Simulation summary

Within optB88-vdW//rev-vdW-DF2, the reaction 5 Ta(CH3)3Cl2(g) + 25/3 NH3(g) → Ta5N6(s) + 7/6 N2(g) + 15 CH4(g) + 10 HCl(g) (remark: this method missed its lab check, putting depositions too far uphill) is found to have a ZPE-uncorrected reaction energy (electronic energies only) of -10.87 eV, a reaction free energy ΔG(T = 200 °C, p_i = 1 bar for each gas) of -17.89 eV, a reaction free energy ΔG(T = 300 °C, p_i = 1 bar for each gas) of -19.07 eV and a reaction free energy ΔG(T = 400 °C, p_i = 1 bar for each gas) of -20.23 eV.

Within optB88-vdW//rev-vdW-DF2, the reaction Ru(acac)3(g) + 27/10 SiH4(g) → Ru(s) + 27/10 SiH3OC(CH3)(CHC(CH3)(O))(g) + 3/10 CO2(g) + 6/5 CH4(g) (acac: acetylacetonate) (remark: this method missed its lab check, putting depositions too far uphill) is found to have a ZPE-uncorrected reaction energy (electronic energies only) of -2.36 eV, a reaction free energy ΔG(T = 200 °C, p_i = 1 bar for each gas) of -2.78 eV, a reaction free energy ΔG(T = 300 °C, p_i = 1 bar for each gas) of -2.91 eV and a reaction free energy ΔG(T = 400 °C, p_i = 1 bar for each gas) of -3.04 eV.